Calculated properties

With GGA-PBE, we obtain for UZr4N5 (I4/m, #87) a calculated density of 8.89 g/cm^3, an energy relative to competing phases of -20 meV atom⁻¹, a crystal binding energy relative to isolated atoms of 7.42 eV atom⁻¹ and a density of states at the Fermi level of 0.48 per eV per atom.
Calculations on Ba3Zn2As4 (C2/m) with r2SCAN+rVV10 yield a calculated density of 5.62 g/cm^3, an energy relative to competing phases of 3 meV atom⁻¹, a crystal binding energy relative to isolated atoms of 3.54 eV atom⁻¹ and a density of states at the Fermi level of 0.09 per eV per atom.